r2SCAN+rVV10 run on RhRbCs2Cl6 (space group Fm-3m, #225) finished: distance to the convex hull = 12 meV per atom, crystal binding energy relative to isolated atoms = 3.42 eV per atom, crystallographic density Dx = 3.60 g cm⁻³
DFT (r2SCAN) run on Al5Ir3Y2 (space group Cmc21, #36) finished: density of electronic states at εF = 0.45 per eV per atom
DFT (r2SCAN) run on MgAs2O6 (space group P63/mcm) finished: mean Bader effective charge QB of Mg = 1.80 e, mean Bader effective charge QB of As = 2.91 e, mean Bader effective charge QB of O = -1.27 e
hybrid DFT (HSE06) run on Li2CeNpS4 (space group P2/m) finished: theoretical minimum vertical gap between the valence and conduction bands = 1.44 eV
DFT (r2SCAN) run on TiTaRh (space group Cmcm) finished: incompressibility = 204 GPa
r2SCAN+rVV10 run on trimethylamine borane (space group P21/c, #14) finished: valence-band separation Ev1 − Ev2 = 0.00 eV
r2SCAN+rVV10 run on NpH3CPO5 (space group P-1, #2) finished: in-plane conduction-band effective mass = 6.1 mₑ, n-type DOS effective mass = 10 mₑ, electron effective density of states (Nc) at 300 K = 8.4e+20 per cm³, splitting between the lowest CB and the next like-spin CB = 0.14 eV, mdh* = 41 mₑ, effective density of states for holes at T = 300 K = 6.5e+21 per cm³
DFT (r2SCAN) run on Al2Ga9Ag (space group C2/m, #12) finished: mean Ag Bader volume = 21.0 Å^3, mean Ga Bader volume = 18.5 Å^3, mean Al Bader volume = 14.1 Å^3
DFT (r2SCAN) run on ZnMg5Ca6 (space group Cmmm, #65) finished: Ca–Zn nearest-neighbor distance = 3.27 Å, Ca–Mg nearest-neighbor distance = 3.33 Å
DFT (r2SCAN) run on Ti2Ge3 (space group Cmce, #64) finished: ratio of absorption cross-section to particle volume for a small sphere suspended in water at wavelengths of 400 to 700 nm = 12 μm²/μm³, ratio of absorption cross-section to particle volume for a small sphere suspended in water at wavelengths of 700 to 1350 nm = 3.8 μm²/μm³
r2SCAN+U run on ferric vanadate (space group I-4, #82) finished: electron effective mass in the ab plane = 1.9 mₑ
r2SCAN+rVV10 run on C30H30O6S2 (space group C2, #5) finished: mean Bader effective charge QB of C = 0.09 e, mean Bader effective charge QB of H = 0.06 e, mean Bader effective charge QB of O = -1.21 e, mean Bader effective charge QB of S = 1.37 e
r2SCAN+rVV10 run on Ba2IrPdN (space group P4/mmm) finished: ratio of absorption cross-section to particle volume for a small sphere suspended in water at wavelengths of 400 to 700 nm = 21 μm²/μm³, ratio of absorption cross-section to particle volume for a small sphere suspended in water at wavelengths of 700 to 1350 nm = 5.9 μm²/μm³
DFT (r2SCAN) run on Zn6Ni6Zr (space group Immm, #71) finished: product of resistivity and electron mean free path along the least favourable axis = 24.6 ×10⁻¹⁶ Ω m²
DFT (r2SCAN) run on BaAgSn3 (space group I4mm) finished: Ag–Sn nearest-neighbor distance = 2.75 Å, Ba–Sn nearest-neighbor distance = 3.76 Å
DFT (r2SCAN) run on ZnGeP2O8 (space group C2/m, #12) finished: Pugh ratio (K/G) = 1.33, longitudinal wave velocity = 6.45 km/s, S-wave velocity VS = 3.95 km/s, average speed of sound = 4.36 km/s, Debye temp. = 589 K, lower limit of lattice thermal conductivity = 1.6 W/m-K